DFT results

Within RPBE, Zr migration along the hcp Ru (11-21)[1-100] symmetric tilt GB (remark: the same calculation in r2SCAN missed its lab check) is found to have a migration barrier of the pair of substitutional Zr and a vacancy on Ru sites (along [1-100]) of 1.81 eV and a migration barrier of the pair of substitutional Zr and a vacancy on Ru sites (along [11-2-6]) of 1.83 eV.